Simulation summary

- WMo2ReS8 (Pmm2): DFT (LDA) formation energy -1.09 eV per atom
- Ba2BiNbO6 (Amm2): DFT (r2SCAN) D_calc 6.602 g/cm3, average nearest-neighbor distance ⟨dNN⟩ 2.142 Å, unit cell dimension a 8.287 Å, unit-cell edge length b 6.345 Å, unit-cell parameter c 6.434 Å, average distance from the Ba site to its 3 nearest neighbors 2.769 Å
- ZrGe2SiO8 (Cmm2): DFT (PBEsol) formation energy -2.31 eV per atom
- RuRhAl (Pmmm): DFT (PBEsol) unit cell dimension a 2.702 Å, unit-cell edge length b 4.106 Å, unit-cell parameter c 4.420 Å, D_calc 7.823 g/cm3, average nearest-neighbor distance ⟨dNN⟩ 2.502 Å
- Ni4GeSi3 (P21): DFT (PBEsol) average DOS within approximately ±0.4 eV of the Fermi level 0.281 states/eV per atom
- MgGeO2 (Cmc21): PBE0@PBE theoretical minimum vertical band gap 4.005 eV
- Ti2CoNiGe2 (Pmn21), +2.4% biaxial strain in the (001) plane, other dimensions held: DFT (PBE) average DOS within approximately ±0.4 eV of the Fermi level 0.775 states/eV per atom, energy difference ΔE with respect to the unstrained lattice 15.86 meV per atom, mean in-plane normal stress in the tension-positive convention 7.267 GPa
- AlGaIn2O6 (R3), uniaxial strain ε = +1.5% along [0001]: DFT (PBE) volume per atom 11.3 Å³ per atom